Simulation summary

Compound, Space group, Theory, Result
Ca2 O6 Rh1 Sc1, "P21/c, #14", r²SCAN, "electrons per atom (filled shells, Sc 3d) 1.3; band centre from the Fermi level (filled shells, Sc 3d) -3.39 eV; electrons per atom (filled shells, Rh 4d) 6.7; band centre from the Fermi level (filled shells, Rh 4d) -4.41 eV; electrons per atom (filled shells, O 2p) 5.0; band centre from the Fermi level (filled shells, O 2p) -2.93 eV"
C2H7BF4N4O, "P21/c, #14", r²SCAN+rVV10, "electrons per atom (filled shells, C 2p) 1.8; band centre from the valence band top (filled shells, C 2p) -5.96 eV; electrons per atom (filled shells, H 1s) 0.5; band centre from the valence band top (filled shells, H 1s) -7.25 eV; electrons per atom (filled shells, B 2p) 0.8; band centre from the valence band top (filled shells, B 2p) -6.05 eV"
C17H16N4S, "P-1, #2", r²SCAN+rVV10, "electrons per atom (filled shells, S 3p) 4.4; band centre from the valence band top (filled shells, S 3p) -1.63 eV"
Bi3 Si1 Zr5, "P63/mcm, #193", r²SCAN, "electrons per atom (filled shells, Zr 4d) 3.3; band centre from the Fermi level (filled shells, Zr 4d) -2.32 eV; electrons per atom (filled shells, Si 3p) 2.9; band centre from the Fermi level (filled shells, Si 3p) -3.35 eV; electrons per atom (filled shells, Bi 6s) 1.6; band centre from the Fermi level (filled shells, Bi 6s) -12.08 eV"
Bi2 Ga2 Zr5, "Cmce, #64", r²SCAN, "electrons per atom (filled shells, Zr 4d) 3.1; band centre from the Fermi level (filled shells, Zr 4d) -1.69 eV; electrons per atom (filled shells, Ga 4s) 1.1; band centre from the Fermi level (filled shells, Ga 4s) -6.68 eV; electrons per atom (filled shells, Ga 4p) 2.5; band centre from the Fermi level (filled shells, Ga 4p) -2.19 eV"
Al1 Ga12 Y2, "P4/nbm, #125", r²SCAN, "electrons per atom (filled shells, Y 4d) 2.1; band centre from the Fermi level (filled shells, Y 4d) -2.61 eV; electrons per atom (filled shells, Ga 4s) 1.1; band centre from the Fermi level (filled shells, Ga 4s) -6.53 eV; electrons per atom (filled shells, Ga 4p) 2.1; band centre from the Fermi level (filled shells, Ga 4p) -3.98 eV"
As1 Cu1 Pd3, "P21/m, #11", r²SCAN, "electrons per atom (filled shells, Pd 4d) 9.3; band centre from the Fermi level (filled shells, Pd 4d) -3.00 eV; electrons per atom (filled shells, Cu 3d) 9.7; band centre from the Fermi level (filled shells, Cu 3d) -2.62 eV; electrons per atom (filled shells, As 4s) 1.6; band centre from the Fermi level (filled shells, As 4s) -11.93 eV"
In12 La4 Pt1, "Im-3m, #229", r²SCAN, "electrons per atom (filled shells, In 5s) 1.1; band centre from the Fermi level (filled shells, In 5s) -5.42 eV; electrons per atom (filled shells, In 5p) 1.9; band centre from the Fermi level (filled shells, In 5p) -2.73 eV"
La3 Sc2 Sn3, "P63/mcm, #193", r²SCAN, "electrons per atom (filled shells, La 5d) 2.2; band centre from the Fermi level (filled shells, La 5d) -1.62 eV; electrons per atom (filled shells, La 4f) 0.1; band centre from the Fermi level (filled shells, La 4f) -1.27 eV; electrons per atom (filled shells, Sc 3d) 1.7; band centre from the Fermi level (filled shells, Sc 3d) -1.23 eV"
RaBiPtO6, P312, r²SCAN, "electrons per atom (filled shells, O 2p) 4.9; band centre from the valence band top (filled shells, O 2p) -2.81 eV"
Co1 Se5, "P2/m, #10", r²SCAN, "electrons per atom (filled shells, Co 3d) 7.8; band centre from the Fermi level (filled shells, Co 3d) -1.83 eV; electrons per atom (filled shells, Se 4p) 4.1; band centre from the Fermi level (filled shells, Se 4p) -3.34 eV"
Ag1 Al1 Sr2 Zn6, "C2/m, #12", r²SCAN, "electrons per atom (filled shells, Ag 4d) 9.9; band centre from the Fermi level (filled shells, Ag 4d) -5.08 eV; electrons per atom (filled shells, Zn 3d) 10; band centre from the Fermi level (filled shells, Zn 3d) -7.54 eV; electrons per atom (filled shells, Al 3p) 3.5; band centre from the Fermi level (filled shells, Al 3p) -2.42 eV"
GaSbS3, P21/c, r²SCAN+rVV10, "electrons per atom (filled shells, S 3p) 4.6; band centre from the valence band top (filled shells, S 3p) -2.39 eV"
Er1 O6 Pm2 Rb3, "C2/m, #12", r²SCAN, "electrons per atom (filled shells, Rb 4p) 5.9; band centre from the valence band top (filled shells, Rb 4p) -9.95 eV; electrons per atom (filled shells, Pm 5d) 1.3; band centre from the valence band top (filled shells, Pm 5d) -1.53 eV; electrons per atom (filled shells, Er 5d) 1.2; band centre from the valence band top (filled shells, Er 5d) -1.48 eV"
Si1 Zr3, "P42/n, #86", r²SCAN, "electrons per atom (filled shells, Zr 4d) 3.1; band centre from the Fermi level (filled shells, Zr 4d) -1.41 eV; electrons per atom (filled shells, Si 3p) 3.1; band centre from the Fermi level (filled shells, Si 3p) -2.66 eV"
Au4 Ba1 Mg2 Y1, "R-3m, #166", r²SCAN, "electrons per atom (filled shells, Ba 5p) 6.0; band centre from the Fermi level (filled shells, Ba 5p) -13.92 eV; electrons per atom (filled shells, Y 4d) 2.4; band centre from the Fermi level (filled shells, Y 4d) -2.83 eV; electrons per atom (filled shells, Au 5d) 9.8; band centre from the Fermi level (filled shells, Au 5d) -4.94 eV"